DFT results

| crystal | case | method | remark | result |
|---|---|---|---|---|
| amorphous Ga-Zn-O with Ga:Zn = 1:1 | O atom (bonded to 2 Ga and 1 Zn; 3.23 Å from the defect) at an O vacancy (charge 0; the missing O was bonded to 1 Ga and 3 Zn; nearest metals Zn at 1.6 Å, Zn at 1.6 Å, Zn at 1.9 Å, Ga at 2.2 Å and Ga at 3.2 Å) | HSE06 on r²SCAN geometries | such values missed their lab check; a learned potential made the glass | quadrupole coupling C_Q of ¹⁷O 5.53 MHz |
| hydroxylated wurtzite ZnO(0001) (5.6 bridging OH/nm²) | surface O atom (bonded to H and Zn, and to Sn of the adsorbate; donating an H bond to O; 0.6 Å above the adsorbate-free surface's top heavy atom) beside the adsorbed product of the step O-H* + SnMe(NMe2)3 → O-SnMe(NMe2)2* + HNMe2, adsorbate coverage of 0.92 per nm² | r²SCAN ΔSCF on r²SCAN+rVV10 geometries | its lab check passed, but had no case like this; the slab has an unscreened polarization field; the product may have lower forms | final-state (screening) part of the O 1s shift (relative to the substrate's own line) 0.89 eV |